{"compound": "homogeneous gas-phase protolytic reaction between PtF6 and HCOOH producing Pt(HCOO)F5 and HF", "method": "transition-state theory with Eckart tunneling on PW6B95-D3(BJ)//ωB97X-D3(BJ)", "remark": "the same calculation in ωB97M-V missed its lab check on rates; overstated, as the saddle lies below the reactants; strong spin-orbit coupling is left out", "log10 of the rate constant in cm³ molecule⁻¹ s⁻¹ (100 °C, high-pressure limit)": -12.9, "log10 of the rate constant in cm³ molecule⁻¹ s⁻¹ (200 °C, high-pressure limit)": -12.8, "log10 of the rate constant in cm³ molecule⁻¹ s⁻¹ (300 °C, high-pressure limit)": -12.7, "log10 of the rate constant in cm³ molecule⁻¹ s⁻¹ (400 °C, high-pressure limit)": -12.5}
{"compound": "the gas-phase ligand exchange Sn(CH3)4 + Zn(C2H5)2 → Sn(C2H5)(CH3)3 + Zn(C2H5)(CH3)", "method": "transition-state theory with Eckart tunneling on PBE0-D3(BJ)//ωB97X-D3(BJ)", "remark": "not checked against measurements", "log10 of the rate constant in cm³ molecule⁻¹ s⁻¹ (100 °C, high-pressure limit)": -33.6, "log10 of the rate constant in cm³ molecule⁻¹ s⁻¹ (200 °C, high-pressure limit)": -29.8, "log10 of the rate constant in cm³ molecule⁻¹ s⁻¹ (300 °C, high-pressure limit)": -27.2, "log10 of the rate constant in cm³ molecule⁻¹ s⁻¹ (400 °C, high-pressure limit)": -25.4}
{"compound": "abstraction Zn(C2H5)2(g) + O(g) → Zn(CH3CH)(C2H5)(g) + OH(g)", "method": "transition-state theory with Eckart tunneling on ωB97M-V//ωB97X-D3(BJ)", "remark": "in ωB97M-V at 300 °C it's limited by collisions, so only an upper bound; overstated, as the saddle lies below the reactants; the pair may be trapped as a complex", "log10 of the rate constant in cm³ molecule⁻¹ s⁻¹ (100 °C, high-pressure limit)": -9.2, "log10 of the rate constant in cm³ molecule⁻¹ s⁻¹ (200 °C, high-pressure limit)": -9.2, "log10 of the rate constant in cm³ molecule⁻¹ s⁻¹ (300 °C, high-pressure limit)": -9.1, "log10 of the rate constant in cm³ molecule⁻¹ s⁻¹ (400 °C, high-pressure limit)": -9.1}
{"compound": "homogeneous gas-phase protolytic reaction between AlH2(C2H5) and H2 producing AlH3 and C2H6", "method": "transition-state theory with Eckart tunneling on PW6B95-D3(BJ)//ωB97X-D3(BJ)", "remark": "the same calculation in ωB97M-V missed its lab check on rates", "log10 of the rate constant in cm³ molecule⁻¹ s⁻¹ (100 °C, high-pressure limit)": -25.6, "log10 of the rate constant in cm³ molecule⁻¹ s⁻¹ (200 °C, high-pressure limit)": -22.9, "log10 of the rate constant in cm³ molecule⁻¹ s⁻¹ (300 °C, high-pressure limit)": -21.1, "log10 of the rate constant in cm³ molecule⁻¹ s⁻¹ (400 °C, high-pressure limit)": -19.7}
{"compound": "the gas-phase ligand exchange RhCl3 + SiH2I2 → RhCl2I + SiH2ClI", "method": "transition-state theory with Eckart tunneling on r2SCAN-D4//ωB97X-D3(BJ)", "remark": "not checked against measurements; a ground state's spin is unsure; needs a change of spin, so may be far slower; overstated, as the saddle lies below the reactants", "log10 of the rate constant in cm³ molecule⁻¹ s⁻¹ (100 °C, singlet path, high-pressure limit)": -10.0, "log10 of the rate constant in cm³ molecule⁻¹ s⁻¹ (200 °C, singlet path, high-pressure limit)": -11.0, "log10 of the rate constant in cm³ molecule⁻¹ s⁻¹ (300 °C, singlet path, high-pressure limit)": -11.8, "log10 of the rate constant in cm³ molecule⁻¹ s⁻¹ (400 °C, singlet path, high-pressure limit)": -12.3}
{"compound": "homogeneous gas-phase protolytic reaction between Pt(CH2CHCH2)2 and HI producing Pt(CH2CHCH2)I and CH3CHCH2", "method": "transition-state theory with Eckart tunneling on PBE0-D3(BJ)//ωB97X-D3(BJ)", "remark": "the same calculation in ωB97M-V missed its lab check on rates", "log10 of the rate constant in cm³ molecule⁻¹ s⁻¹ (100 °C, high-pressure limit)": -16.0, "log10 of the rate constant in cm³ molecule⁻¹ s⁻¹ (200 °C, high-pressure limit)": -15.4, "log10 of the rate constant in cm³ molecule⁻¹ s⁻¹ (300 °C, high-pressure limit)": -15.0, "log10 of the rate constant in cm³ molecule⁻¹ s⁻¹ (400 °C, high-pressure limit)": -14.7}
{"compound": "homogeneous gas-phase protolytic reaction between GaH(C2H5)2 and H2 producing GaH2(C2H5) and C2H6", "method": "transition-state theory with Eckart tunneling on r2SCAN-D4//ωB97X-D3(BJ)", "remark": "the same calculation in ωB97M-V missed its lab check on rates", "log10 of the rate constant in cm³ molecule⁻¹ s⁻¹ (100 °C, high-pressure limit)": -26.7, "log10 of the rate constant in cm³ molecule⁻¹ s⁻¹ (200 °C, high-pressure limit)": -23.8, "log10 of the rate constant in cm³ molecule⁻¹ s⁻¹ (300 °C, high-pressure limit)": -21.9, "log10 of the rate constant in cm³ molecule⁻¹ s⁻¹ (400 °C, high-pressure limit)": -20.4}
{"compound": "homogeneous gas-phase protolytic reaction between Sn(CH3O)2(CH3)2 and CH3OH producing Sn(CH3O)3(CH3) and CH4", "method": "transition-state theory with Eckart tunneling on r2SCAN-D4//ωB97X-D3(BJ)", "remark": "the same calculation in ωB97M-V missed its lab check on rates", "log10 of the rate constant in cm³ molecule⁻¹ s⁻¹ (100 °C, high-pressure limit)": -28.5, "log10 of the rate constant in cm³ molecule⁻¹ s⁻¹ (200 °C, high-pressure limit)": -25.7, "log10 of the rate constant in cm³ molecule⁻¹ s⁻¹ (300 °C, high-pressure limit)": -23.7, "log10 of the rate constant in cm³ molecule⁻¹ s⁻¹ (400 °C, high-pressure limit)": -22.3}
{"compound": "gas-phase ligand exchange Ru(CH3)Cp(CO)2 + Al(CH3)3 → Ru(CH3)2(CO)2 + Al(CH3)2Cp", "method": "transition-state theory with Eckart tunneling on PW6B95-D3(BJ)//ωB97X-D3(BJ)", "remark": "not checked against measurements; in ωB97M-V at 300 °C it's limited by the products' separation, so only an upper bound", "log10 of the rate constant in cm³ molecule⁻¹ s⁻¹ (100 °C, high-pressure limit)": -35.4, "log10 of the rate constant in cm³ molecule⁻¹ s⁻¹ (200 °C, high-pressure limit)": -29.5, "log10 of the rate constant in cm³ molecule⁻¹ s⁻¹ (300 °C, high-pressure limit)": -25.7, "log10 of the rate constant in cm³ molecule⁻¹ s⁻¹ (400 °C, high-pressure limit)": -23.3}
{"compound": "metathesis reaction GaF3 + GeH4 → GaHF2 + GeH3F in the gas phase", "method": "transition-state theory with Eckart tunneling on PBE0-D3(BJ)//ωB97X-D3(BJ)", "remark": "not checked against measurements", "log10 of the rate constant in cm³ molecule⁻¹ s⁻¹ (100 °C, high-pressure limit)": -16.1, "log10 of the rate constant in cm³ molecule⁻¹ s⁻¹ (200 °C, high-pressure limit)": -15.4, "log10 of the rate constant in cm³ molecule⁻¹ s⁻¹ (300 °C, high-pressure limit)": -14.8, "log10 of the rate constant in cm³ molecule⁻¹ s⁻¹ (400 °C, high-pressure limit)": -14.4}
{"compound": "Ti(CH3)Cl3 + CH3 → Ti(CH3)Cl2 + CH3Cl (abstraction, gas phase)", "method": "transition-state theory with Eckart tunneling on ωB97M-V//ωB97X-D3(BJ)", "remark": "not checked against measurements", "log10 of the rate constant in cm³ molecule⁻¹ s⁻¹ (100 °C, high-pressure limit)": -21.3, "log10 of the rate constant in cm³ molecule⁻¹ s⁻¹ (200 °C, high-pressure limit)": -19.4, "log10 of the rate constant in cm³ molecule⁻¹ s⁻¹ (300 °C, high-pressure limit)": -18.2, "log10 of the rate constant in cm³ molecule⁻¹ s⁻¹ (400 °C, high-pressure limit)": -17.3}
{"compound": "gas-phase abstraction Pt(CH3)3Cp + CH3 → Pt(CH2)(CH3)2Cp + CH4", "method": "transition-state theory with Eckart tunneling on PW6B95-D3(BJ)//ωB97X-D3(BJ)", "remark": "not checked against measurements", "log10 of the rate constant in cm³ molecule⁻¹ s⁻¹ (100 °C, high-pressure limit)": -17.7, "log10 of the rate constant in cm³ molecule⁻¹ s⁻¹ (200 °C, high-pressure limit)": -16.9, "log10 of the rate constant in cm³ molecule⁻¹ s⁻¹ (300 °C, high-pressure limit)": -16.3, "log10 of the rate constant in cm³ molecule⁻¹ s⁻¹ (400 °C, high-pressure limit)": -15.9}
{"compound": "metathesis reaction GeCl4 + In(CH3)3 → GeCl3CH3 + In(CH3)2Cl in the gas phase", "method": "transition-state theory with Eckart tunneling on ωB97M-V//ωB97X-D3(BJ)", "remark": "not checked against measurements", "log10 of the rate constant in cm³ molecule⁻¹ s⁻¹ (100 °C, high-pressure limit)": -25.2, "log10 of the rate constant in cm³ molecule⁻¹ s⁻¹ (200 °C, high-pressure limit)": -23.2, "log10 of the rate constant in cm³ molecule⁻¹ s⁻¹ (300 °C, high-pressure limit)": -21.8, "log10 of the rate constant in cm³ molecule⁻¹ s⁻¹ (400 °C, high-pressure limit)": -20.8}
{"compound": "gas-phase reaction Mo(MeCp)(CO)(NO) + SiH3NHSiH3 → MoH(N(SiH3)2)(MeCp)(CO)(NO)", "system": "second reactant: a molecular model of an imide bridge; surface modeled: silicon nitride", "method": "transition-state theory with Eckart tunneling on ωB97M-V//ωB97X-D3(BJ)", "remark": "not checked against measurements; overstated, as the saddle lies below the reactants; the pair may be trapped as a complex", "log10 of the rate constant in cm³ molecule⁻¹ s⁻¹ (100 °C, high-pressure limit)": -14.1, "log10 of the rate constant in cm³ molecule⁻¹ s⁻¹ (200 °C, high-pressure limit)": -14.5, "log10 of the rate constant in cm³ molecule⁻¹ s⁻¹ (300 °C, high-pressure limit)": -14.7, "log10 of the rate constant in cm³ molecule⁻¹ s⁻¹ (400 °C, high-pressure limit)": -14.8}
{"compound": "gas-phase abstraction Si(CH3)3(N(CH3)2) + NH2 → Si(CH2)(CH3)2(N(CH3)2) + NH3", "method": "transition-state theory with Eckart tunneling on r2SCAN-D4//ωB97X-D3(BJ)", "log10 of the rate constant in cm³ molecule⁻¹ s⁻¹ (100 °C, high-pressure limit)": -14.2, "log10 of the rate constant in cm³ molecule⁻¹ s⁻¹ (200 °C, high-pressure limit)": -14.1, "log10 of the rate constant in cm³ molecule⁻¹ s⁻¹ (300 °C, high-pressure limit)": -14.0, "log10 of the rate constant in cm³ molecule⁻¹ s⁻¹ (400 °C, high-pressure limit)": -13.9}
{"compound": "the gas-phase ligand exchange SiCl(CH3)3 + SiCl(CH3)3 → SiCl2(CH3)2 + Si(CH3)4", "method": "transition-state theory with Eckart tunneling on ωB97M-V//ωB97X-D3(BJ)", "remark": "not checked against measurements; one step's saddle wasn't found in DFT", "log10 of the rate constant in cm³ molecule⁻¹ s⁻¹ (100 °C, high-pressure limit)": -47.1, "log10 of the rate constant in cm³ molecule⁻¹ s⁻¹ (200 °C, high-pressure limit)": -40.4, "log10 of the rate constant in cm³ molecule⁻¹ s⁻¹ (300 °C, high-pressure limit)": -36.0, "log10 of the rate constant in cm³ molecule⁻¹ s⁻¹ (400 °C, high-pressure limit)": -32.9}
{"compound": "metathesis reaction BBr3 + Al(CH3)2Cl → BBr2Cl + Al(CH3)2Br in the gas phase", "method": "transition-state theory with Eckart tunneling on r2SCAN-D4//ωB97X-D3(BJ)", "remark": "not checked against measurements; overstated, as the saddle lies below the reactants", "log10 of the rate constant in cm³ molecule⁻¹ s⁻¹ (100 °C, high-pressure limit)": -12.8, "log10 of the rate constant in cm³ molecule⁻¹ s⁻¹ (200 °C, high-pressure limit)": -13.3, "log10 of the rate constant in cm³ molecule⁻¹ s⁻¹ (300 °C, high-pressure limit)": -13.6, "log10 of the rate constant in cm³ molecule⁻¹ s⁻¹ (400 °C, high-pressure limit)": -13.8}
{"compound": "gas-phase protolysis Pt(CH3)2(cod) + (CH3)2NNH2 → Pt(CH3N(CH3)NH)(CH3)(cod) + CH4", "system": "cod: 1,5-cyclooctadiene", "method": "transition-state theory with Eckart tunneling on ωB97M-V//ωB97X-D3(BJ)", "remark": "this method missed its lab check on rates", "log10 of the rate constant in cm³ molecule⁻¹ s⁻¹ (100 °C, high-pressure limit)": -35.0, "log10 of the rate constant in cm³ molecule⁻¹ s⁻¹ (200 °C, high-pressure limit)": -31.3, "log10 of the rate constant in cm³ molecule⁻¹ s⁻¹ (300 °C, high-pressure limit)": -28.7, "log10 of the rate constant in cm³ molecule⁻¹ s⁻¹ (400 °C, high-pressure limit)": -26.8}
{"compound": "homogeneous gas-phase protolytic reaction between Al(CH3)3 and CH3CH2OH producing Al(CH3CH2O)(CH3)2 and CH4", "method": "transition-state theory with Eckart tunneling on ωB97M-V//ωB97X-D3(BJ)", "remark": "this method missed its lab check on rates; overstated, as the saddle lies below the reactants", "log10 of the rate constant in cm³ molecule⁻¹ s⁻¹ (100 °C, high-pressure limit)": -12.1, "log10 of the rate constant in cm³ molecule⁻¹ s⁻¹ (200 °C, high-pressure limit)": -12.6, "log10 of the rate constant in cm³ molecule⁻¹ s⁻¹ (300 °C, high-pressure limit)": -12.9, "log10 of the rate constant in cm³ molecule⁻¹ s⁻¹ (400 °C, high-pressure limit)": -13.1}
{"compound": "homogeneous gas-phase protolytic reaction between SiH(CH3)3 and PH3 producing CH3SiH(CH3)PH2 and CH4", "method": "transition-state theory with Eckart tunneling on PBE0-D3(BJ)//ωB97X-D3(BJ)", "remark": "the same calculation in ωB97M-V missed its lab check on rates", "log10 of the rate constant in cm³ molecule⁻¹ s⁻¹ (100 °C, high-pressure limit)": -48.8, "log10 of the rate constant in cm³ molecule⁻¹ s⁻¹ (200 °C, high-pressure limit)": -41.3, "log10 of the rate constant in cm³ molecule⁻¹ s⁻¹ (300 °C, high-pressure limit)": -36.4, "log10 of the rate constant in cm³ molecule⁻¹ s⁻¹ (400 °C, high-pressure limit)": -32.9}
{"compound": "homogeneous gas-phase protolytic reaction between In(CH3)F2 and HF producing InF3 and CH4", "method": "transition-state theory with Eckart tunneling on PW6B95-D3(BJ)//ωB97X-D3(BJ)", "remark": "the same calculation in ωB97M-V missed its lab check on rates", "log10 of the rate constant in cm³ molecule⁻¹ s⁻¹ (100 °C, high-pressure limit)": -21.9, "log10 of the rate constant in cm³ molecule⁻¹ s⁻¹ (200 °C, high-pressure limit)": -20.1, "log10 of the rate constant in cm³ molecule⁻¹ s⁻¹ (300 °C, high-pressure limit)": -18.9, "log10 of the rate constant in cm³ molecule⁻¹ s⁻¹ (400 °C, high-pressure limit)": -18.0}
{"compound": "the gas-phase abstraction Sc(Me-amd)Cp2 + CH3 → Sc(CH3NC(CH3)NCH2)Cp2 + CH4", "system": "Me-amd: N,N'-dimethylacetamidinate", "method": "transition-state theory with Eckart tunneling on ωB97M-V//ωB97X-D3(BJ)", "remark": "not checked against measurements", "log10 of the rate constant in cm³ molecule⁻¹ s⁻¹ (100 °C, high-pressure limit)": -18.0, "log10 of the rate constant in cm³ molecule⁻¹ s⁻¹ (200 °C, high-pressure limit)": -17.2, "log10 of the rate constant in cm³ molecule⁻¹ s⁻¹ (300 °C, high-pressure limit)": -16.7, "log10 of the rate constant in cm³ molecule⁻¹ s⁻¹ (400 °C, high-pressure limit)": -16.2}
{"compound": "gas-phase abstraction by NH2 from Al(N(CH3)2)3, giving Al(CH3NCH2)(N(CH3)2)2 + NH3", "method": "transition-state theory with Eckart tunneling on PBE0-D3(BJ)//ωB97X-D3(BJ)", "remark": "in ωB97M-V at 300 °C it's limited by collisions, so only an upper bound; overstated, as the saddle lies below the reactants", "log10 of the rate constant in cm³ molecule⁻¹ s⁻¹ (100 °C, high-pressure limit)": -9.2, "log10 of the rate constant in cm³ molecule⁻¹ s⁻¹ (200 °C, high-pressure limit)": -9.2, "log10 of the rate constant in cm³ molecule⁻¹ s⁻¹ (300 °C, high-pressure limit)": -9.1, "log10 of the rate constant in cm³ molecule⁻¹ s⁻¹ (400 °C, high-pressure limit)": -9.1}
{"compound": "gas-phase protolysis Al(CH3CH(CH3)O)(CH3)2 + CH3SH → Al(CH3CH(CH3)O)(CH3S)(CH3) + CH4", "method": "transition-state theory with Eckart tunneling on ωB97M-V//ωB97X-D3(BJ)", "remark": "this method missed its lab check on rates", "log10 of the rate constant in cm³ molecule⁻¹ s⁻¹ (100 °C, high-pressure limit)": -19.8, "log10 of the rate constant in cm³ molecule⁻¹ s⁻¹ (200 °C, high-pressure limit)": -18.9, "log10 of the rate constant in cm³ molecule⁻¹ s⁻¹ (300 °C, high-pressure limit)": -18.3, "log10 of the rate constant in cm³ molecule⁻¹ s⁻¹ (400 °C, high-pressure limit)": -17.8}
{"compound": "the gas-phase protolysis MoCl4 + H2O2 → Mo(OOH)Cl3 + HCl", "method": "transition-state theory with Eckart tunneling on CCSD(T)//ωB97X-D3(BJ)", "remark": "the same calculation in ωB97M-V missed its lab check on rates; its basis overbinds saddles with such heavy atoms, so the barrier is probably too low", "log10 of the rate constant in cm³ molecule⁻¹ s⁻¹ (100 °C, high-pressure limit)": -14.6, "log10 of the rate constant in cm³ molecule⁻¹ s⁻¹ (200 °C, high-pressure limit)": -14.5, "log10 of the rate constant in cm³ molecule⁻¹ s⁻¹ (300 °C, high-pressure limit)": -14.3, "log10 of the rate constant in cm³ molecule⁻¹ s⁻¹ (400 °C, high-pressure limit)": -14.2}
{"compound": "homogeneous gas-phase protolytic reaction between Ta(CH3O)5 and N2H4 producing Ta(NH2NH)(CH3O)4 and CH3OH", "method": "transition-state theory with Eckart tunneling on PW6B95-D3(BJ)//ωB97X-D3(BJ)", "remark": "the same calculation in ωB97M-V missed its lab check on rates", "log10 of the rate constant in cm³ molecule⁻¹ s⁻¹ (100 °C, high-pressure limit)": -17.6, "log10 of the rate constant in cm³ molecule⁻¹ s⁻¹ (200 °C, high-pressure limit)": -17.0, "log10 of the rate constant in cm³ molecule⁻¹ s⁻¹ (300 °C, high-pressure limit)": -16.6, "log10 of the rate constant in cm³ molecule⁻¹ s⁻¹ (400 °C, high-pressure limit)": -16.3}
{"compound": "the gas-phase protolysis HfI4 + CH3CH(CH3)OH → Hf(CH3CH(CH3)O)I3 + HI", "method": "transition-state theory with Eckart tunneling on PW6B95-D3(BJ)//ωB97X-D3(BJ)", "remark": "the same calculation in ωB97M-V missed its lab check on rates", "log10 of the rate constant in cm³ molecule⁻¹ s⁻¹ (100 °C, high-pressure limit)": -14.6, "log10 of the rate constant in cm³ molecule⁻¹ s⁻¹ (200 °C, high-pressure limit)": -14.7, "log10 of the rate constant in cm³ molecule⁻¹ s⁻¹ (300 °C, high-pressure limit)": -14.7, "log10 of the rate constant in cm³ molecule⁻¹ s⁻¹ (400 °C, high-pressure limit)": -14.6}
{"compound": "the gas-phase ligand exchange SiF4 + SiH2I2 → SiF3I + SiH2FI", "method": "transition-state theory with Eckart tunneling on ωB97M-V//ωB97X-D3(BJ)", "remark": "not checked against measurements", "log10 of the rate constant in cm³ molecule⁻¹ s⁻¹ (100 °C, high-pressure limit)": -37.2, "log10 of the rate constant in cm³ molecule⁻¹ s⁻¹ (200 °C, high-pressure limit)": -32.3, "log10 of the rate constant in cm³ molecule⁻¹ s⁻¹ (300 °C, high-pressure limit)": -29.1, "log10 of the rate constant in cm³ molecule⁻¹ s⁻¹ (400 °C, high-pressure limit)": -26.8}
{"compound": "metathesis reaction SiBr4 + Al(C2H5)3 → SiBr3CH2CH3 + Al(C2H5)2Br in the gas phase", "method": "transition-state theory with Eckart tunneling on PW6B95-D3(BJ)//ωB97X-D3(BJ)", "remark": "not checked against measurements", "log10 of the rate constant in cm³ molecule⁻¹ s⁻¹ (100 °C, high-pressure limit)": -25.2, "log10 of the rate constant in cm³ molecule⁻¹ s⁻¹ (200 °C, high-pressure limit)": -23.2, "log10 of the rate constant in cm³ molecule⁻¹ s⁻¹ (300 °C, high-pressure limit)": -21.9, "log10 of the rate constant in cm³ molecule⁻¹ s⁻¹ (400 °C, high-pressure limit)": -20.9}
{"compound": "metathesis reaction Si(CH3)4 + GeH4 → SiH(CH3)3 + GeH3CH3 in the gas phase", "method": "transition-state theory with Eckart tunneling on r2SCAN-D4//ωB97X-D3(BJ)", "remark": "not checked against measurements", "log10 of the rate constant in cm³ molecule⁻¹ s⁻¹ (100 °C, high-pressure limit)": -59.3, "log10 of the rate constant in cm³ molecule⁻¹ s⁻¹ (200 °C, high-pressure limit)": -49.5, "log10 of the rate constant in cm³ molecule⁻¹ s⁻¹ (300 °C, high-pressure limit)": -43.1, "log10 of the rate constant in cm³ molecule⁻¹ s⁻¹ (400 °C, high-pressure limit)": -38.5}
{"compound": "the gas-phase protolysis NbCl5 + CH3CH2OH → Nb(CH3CH2O)Cl4 + HCl", "method": "transition-state theory with Eckart tunneling on PBE0-D3(BJ)//ωB97X-D3(BJ)", "remark": "the same calculation in ωB97M-V missed its lab check on rates; overstated, as the saddle lies below the reactants", "log10 of the rate constant in cm³ molecule⁻¹ s⁻¹ (100 °C, high-pressure limit)": -13.6, "log10 of the rate constant in cm³ molecule⁻¹ s⁻¹ (200 °C, high-pressure limit)": -13.8, "log10 of the rate constant in cm³ molecule⁻¹ s⁻¹ (300 °C, high-pressure limit)": -13.9, "log10 of the rate constant in cm³ molecule⁻¹ s⁻¹ (400 °C, high-pressure limit)": -14.0}
{"compound": "homogeneous gas-phase protolytic reaction between SiHCl2OCH3 and CH3OH producing SiHCl(OCH3)2 and HCl", "method": "transition-state theory with Eckart tunneling on PW6B95-D3(BJ)//ωB97X-D3(BJ)", "remark": "the same calculation in ωB97M-V missed its lab check on rates; part of the path wasn't followed, so the barrier may be higher", "log10 of the rate constant in cm³ molecule⁻¹ s⁻¹ (100 °C, high-pressure limit)": -21.9, "log10 of the rate constant in cm³ molecule⁻¹ s⁻¹ (200 °C, high-pressure limit)": -20.4, "log10 of the rate constant in cm³ molecule⁻¹ s⁻¹ (300 °C, high-pressure limit)": -19.4, "log10 of the rate constant in cm³ molecule⁻¹ s⁻¹ (400 °C, high-pressure limit)": -18.6}